DFT results

crystal & case & theory & remark & QCC C_Q for In-115 [MHz] & asymmetry parameter of the nuclear quadrupole interaction \\
\hline
amorphous InGaZnO4 of low density (5.24 g/cm³) & In atom (bonded to 6 O; to 5 O without the defect; 2.72 Å from the defect) at interstitial H (charge +1; as a hydroxyl; nearest metals Zn at 2.4 Å, Zn at 2.5 Å, In at 2.7 Å, Ga at 3.5 Å and In at 3.6 Å) & r2SCAN meta-GGA & such values missed their lab check, which had only other elements; a learned potential made the glass & -238 & 0.72 \\